Calculated properties

Formula & Symmetry & Case & Theory & Result \\
\hline
three-coordinate F in the HfO₂ layer of a HfO₂ (2.4 nm)/SiO₂ (1 nm) gate stack with an interface dipole of +0.2 V & - & - & r2SCAN (Freysoldt) & binding energy 0.000 eV; log10 of the threshold drift in mV -1.19; log10 of the gate leakage in A/cm² -2.66; log10 of the telegraph noise in µV 1.96 \\
Ru1 Sc2 & I4/mcm & - & DFT (PBE) & calculated band gap 0.0 eV \\
Cs1 La3 Sb2 Te2 & P6₃/mmc & - & r2SCAN+rVV10 & volume 39 Å³ per atom \\
defect chalcopyrite zinc gallium sulfide & I4̄ & (100) facet & r2SCAN+rVV10 & semilocal ionisation energy 7.33 eV; semilocal electron affinity 4.30 eV \\
I2 O1 Po1 & P2₁/m & - & r2SCAN+rVV10 & calculated band gap 1.7 eV \\
complex of strontium and an adjacent fourfold-coordinated vacancy in HfO₂ with Δμ(O) set to −3 eV & - & - & r2SCAN (Freysoldt) & depth of the first electron 1.55 eV; relaxation energy of the first electron 1.04 eV \\
Ag1 As1 O1 Th1 & P4/nmm & - & HSE06+D3 & magnetic moment 0.0 μB per atom \\
K1 La1 Te2 & R3̄m & - & the study of doping limits (r2SCAN+rVV10, against HSE06's band edges) & p-type doping limit above the valence-band top 0.29 eV; n-type doping limit below the conduction-band bottom -0.40 eV \\
NC–Si–O–Si–CH3 dimers at +0.5% strain & - & - & DFT (PBE) & strain and crowding energy 0.49 eV per dimer; ionisation energy 6.24 eV \\
Ac2 Ga1 Ru1 & Amm2 & - & r2SCAN+rVV10 & formation energy -0.3 eV per atom \\
Ga1 Pd2 Y1 & Pnma & - & r2SCAN meta-GGA & calculated band gap 0.0 eV \\
hole in rutile SnO₂ under strains of +1.5% and 0% & - & - & PBEsol with a tuned U & self-trapping energy 0.164 eV; hopping barrier 0.401 eV; optical depth 1.53 eV \\